Formula; Space group; System; Theory; Remark; Defect formation energy at mid-gap [eV]
ErPO4 (erbium(III) phosphate); I4_1/amd, No. 141; Ho_Er, at the chemical potential limit most favorable to the defect; r2SCAN with HSE06 band edges; -; 0.02
orthorhombic silver gallium disulfide; -; Ga_S, 4a (0.1, 0.14, 0.61), allowed μ_i giving the lowest defect ΔH_f; r2SCAN with HSE06 band edges; further charges may be stable; 2.67
Ga7BN8; Cm, No. 8; Be_B, at the chemical potential limit most favorable to the defect; r2SCAN with HSE06 band edges; -; -1.07
Ag2InAlTe4; I-4, No. 82; Mg_In, at the chemical potential limit most favorable to the defect; r2SCAN+rVV10 with HSE06 band edges; -; 0.11
rhombohedral silver bismuth diselenide; R-3m, No. 166; Se_i, at the chemical potential limit most favorable to the defect; r2SCAN with HSE06 band edges; further charges may be stable; 1.33
C14H14N12O6Zn; P-1, No. 2; V_N, 2i site, fractional coordinates 0.0, 0.1, 0.24, in equilibrium with the competing phases the host would decompose into; r2SCAN+rVV10 with HSE06 band edges; further charges may be stable; 1.36
alpha-trimagnesium dibismuthide; -; H_i, at the chemical potential limit most favorable to the defect; r2SCAN+rVV10 with HSE06 band edges; -; 1.51
perovskite calcium zirconium sulfide; Pnma, No. 62; Li_Ca, at the chemical potential limit most favorable to the defect; r2SCAN with HSE06 band edges; -; 0.80
Mo2Se3S; P3m1, No. 156; vanadium substituting for molybdenum, 1a (0, 0, 0), allowed μ_i giving the lowest defect ΔH_f; r2SCAN+rVV10 with HSE06 band edges; -; -0.09
α-lanthanum metaborate; -; Ge_B, Wyckoff position 8f (0.23, 0.43, 0.08), at the chemical potential limit most favorable to the defect; r2SCAN with HSE06 band edges; -; 1.44
Te2SO7; Pmn2_1, No. 31; Li_i, at the chemical potential limit most favorable to the defect; r2SCAN+rVV10 with HSE06 band edges; "further charges may be stable; The perfect crystal gains by a distortion that a defect or a carrier set off in another calculation, so it is probably unstable at 0 K, and these numbers are for the undistorted form"; 0.72
BaY2Si2O7F2; P-1, No. 2; Cl_O, 2i site, fractional coordinates 0.29, 0.55, 0.64, growth regime where this defect forms most readily; r2SCAN with HSE06 band edges; further charges may be stable; 2.19